Calculated properties

- WTa5 [P-3m1, No. 164]: LDA density of states within about 0.2 eV of the Fermi level 1.065 states/eV per atom
- chalcopyrite CuBSe2 [I-42d], +1.5% biaxial strain in the (001) plane: r2SCAN lowest optical phonon at the zone centre (negative if imaginary) 74.76 cm⁻¹, mean electronic relative permittivity 8.791, long-wavelength refractive index (mean over directions) 2.965
- Ag2Au4La [I4/mmm, No. 139]: PBEsol lowest optical phonon at the zone centre (negative if imaginary) 51.06 cm⁻¹, resistivity from phonons at 300 K (in the basal plane) 23.30 μΩ cm, resistivity from phonons at 300 K (along c) 24.91 μΩ cm, electron-phonon coupling constant λ 0.404, electrons' mean free path at 300 K 6.521 nm
- ordered AgIn0.5Al0.5Se2 [I-4, No. 82]: PBE0-1/3 calculated band gap 2.82 eV
- Ag2Pb2SeTeF2 [P4mm, No. 99]: PBEsol elastic constant C33 68.61 GPa, elastic constant C44 27.05 GPa, Poisson's ratio (Hill average) 0.336, longitudinal speed of sound in a polycrystal 3.252 km/s, transverse speed of sound in a polycrystal 1.616 km/s, elastic Debye temperature 196.8 K
- InPd2Mn [Fm-3m, No. 225], (001) plane strained biaxially by +1.5%: LDA volume 15.2 Å³/atom
- NbLaO4 [I41/a, No. 88], (001) plane strained biaxially by +1.6%: r2SCAN lowest optical phonon at the zone centre (negative if imaginary) 98.49 cm⁻¹, mean electronic relative permittivity 4.307, long-wavelength refractive index (mean over directions) 2.075, birefringence (extraordinary less ordinary index) -0.057; vs lab value: unstrained NbLaO4 (C2/c): refractive index 2.2 (at 589 nm, greatest principal value)
- PdPtH6 [R-3], +1.6% biaxial strain in the (10-10) plane: r²SCAN+SOC volume 8.7 Å³/atom
- ordered YTe0.5Se0.5 [P4mm, No. 99]: optB88-vdW volume 27.0 Å³/atom
- Li2Zn2AsP [Cm], +2.4% uniaxial strain along [100], other dimensions held: r2SCAN lowest optical phonon at the zone centre (negative if imaginary) 88.09 cm⁻¹, mean electronic relative permittivity 10.75, long-wavelength refractive index (mean over directions) 3.279
- InNa3P2O8 [C2/m, No. 12]: HSE06 calculated smallest direct gap 5.675 eV
- In4AgNi [P4/mmm, No. 123]: r2SCAN (remark: without LO-TO splitting) highest zone-center phonon frequency 187 cm-1
- CuPt-ordered InAlP2 [R3m], -3% biaxial strain in the (0001) plane: PET-OMat-S+D3(BJ) (machine-learned potential) volume 21.8 Å³/atom
- Nb2Mo4CuPt [Pmmm]: rMS-RPBEl density of states within about 0.2 eV of the Fermi level 1.060 states/eV per atom
- InBiLaS4Cl [Cm, No. 8]: r²SCAN+D3(BJ)-ATM (remark: doubtful: it includes the strain energy of another functional's geometry) formation energy -1.43 eV/atom
- ordered BeZn0.5Hg0.5S2 [P-42m, No. 111], biaxially strained by +1% in the (001) plane, cell otherwise fixed: PBEsol lowest optical phonon at the zone centre (negative if imaginary) 65.24 cm⁻¹, mean electronic relative permittivity 6.584, long-wavelength refractive index (mean over directions) 2.566, birefringence (extraordinary less ordinary index) 0.053